Calculated properties

| Compound | System | Theory | Remark | Result |
|---|---|---|---|---|
| silicon (001) (clean, 2x1 reconstruction) | band of the symmetric Ge-Si stretch of SiH2 bonded to two Ge (one mode per cell) at the reacting site after the step SiH2(g) → SiH2* (at neighbouring atoms of two dimers in one row (bare Ge and bare Ge)), 2.4 nm² cell | GGA-PBEsol | not checked against measurements; the product may have lower forms; less sure, as it couples to atoms that were held; rough, from few k-points | in-plane IR intensity per cell (x + y) 5.7 km/mol |
| GaN(10-10) with all Ga on-top sites singly occupied by NH<sub>2</sub> and all N on-top sites by H | band of the Ga-N stretch of NH2 bonded to Ga (mixed with the antisymmetric Ga-N stretch of NH bonded to three Ga; skeletal bend at NH bonded to three Ga; 6 modes per cell), 1.0 nm² cell | r²SCAN+rVV10 | not checked against measurements | surface-normal component of the infrared intensity per cell 110 km/mol |
| β-Si3N4(0001) with 6.0 NH2 and 6.0 NH per nm² | band of the symmetric C-H stretch of CH2 bonded to two C (mixed with the symmetric C-H stretch of CH3 bonded to C; one mode per cell) at the reacting site after the step N-H* + Si(nPr)Cl3 → N-Si(nPr)Cl2* + HCl, 1.5 nm² cell | GGA-PBEsol | not checked against measurements; the product may have lower forms | surface-normal component of the infrared intensity per cell 2.7 km/mol |
| otherwise H-covered Ge(001)-2×1, with its top layer of Si | band of the bend of H bonded to two Si (the lower in wavenumber of 2 such; one mode per cell) at the reacting site after the step Cl* + H* → HCl(g) (with both atoms from the first of two neighbouring top atoms that aren't dimerised (SiH-Cl and SiH-H); each site atom also has an outer H), 2.6 nm² cell | rev-vdW-DF2 | not checked against measurements; the product may have lower forms | surface-normal component of the infrared intensity per cell 0.0 km/mol |